Eu2Ge [#62] was studied in r²SCAN, where its formation energy per atom equals -0.7 eV atom⁻¹.
YPdPtAg [#47] was studied in r²SCAN, where its DOS at E_F equals 0.18 per eV per atom.
Within r²SCAN+U, Sr2MnTaO6 [P21/c] is found to have a C46 of 9.1 GPa.
Experimentally, Rb2MnCl4 (I4/mmm) has a Néel temperature of 55 K. dirubidium manganese tetrachloride [#139] was studied in r²SCAN+U+rVV10, where its Néel point equals 49 K, its mean-field transition temperature T_MF equals 123 K, its Weiss temperature θ_W equals -135 K, its spin wave (SW) bandwidth W_SW equals 13 meV and its maximum spin-wave velocity equals 6.8 km/s.